## Cd3BeS3Te (R3m)
r²SCAN+rVV10 results
electron effective mass m*: 0.19 m₀

## BeZn3S4 (P-43m)
AM05+U results
electron effective mass m*: 0.24 m₀

## Zr2SnS2Se4 (P3m1)
r²SCAN+D3(BJ)-ATM results
electron effective mass m*: 0.47 m₀

## MgZn3S3Te (P3m1)
r²SCAN+D4 results
electron effective mass m*: 0.19 m₀

## Ba2Ca3Bi2O2 (P-4m2)
MS1 results
electron effective mass m*: 0.19 m₀

## InGaAlSb3 (Cm)
DFT (r2SCAN) results
electron effective mass m*: 0.04 m₀

## KHf2N3 (P-3m1)
DFT-PBEsol results
electron effective mass m*: 0.53 m₀

## ordered LiGa0.5Al0.5Se2 (I-42m)
hybrid DFT (HSE06) results
electron effective mass m*: 0.22 m₀

## Ge2F2IBr (Cc)
rVV10 results
electron effective mass m*: 0.55 m₀

## Cu2MgSiSeSTe2 (Cm)
HSE12+SOC results
electron effective mass m*: 0.23 m₀

## ordered In0.5Ga0.5S (C2)
DFT-PBEsol results
electron effective mass m*: 0.38 m₀

## ordered Hf0.5Zr0.5S1.5Se0.5 (Pm)
r²SCAN+D3(BJ) results
remark: doubtful
electron effective mass m*: 0.64 m₀

## ordered Zn0.25Cd0.75P2 (P1)
DFT (LDA) results
electron effective mass m*: 0.47 m₀

## K2HgSe2 (I4/mmm)
DFT-PBEsol results
electron effective mass m*: 0.37 m₀

## MgZn4Se4Te (Imm2)
DFT-PBEsol results
electron effective mass m*: 0.10 m₀

## TiSe2I2 (C2/m)
r²SCAN+D3(BJ) results
electron effective mass m*: 1.29 m₀